DFT results

Crystal, Case, Method, Remark, "Lowest-energy removal cost among the sites examined, any ligands taken off the surface [eV]"
"α-quartz SiO2(0001) with an initial geminal silanol density of 9.7 OH nm⁻², following HF adsorption at 2.8 nm⁻²", "removal of one surface atom as H2O(g), surface unit cell of 1.44 nm²", r2SCAN+rVV10, not checked against measurements; an upper bound, 0.66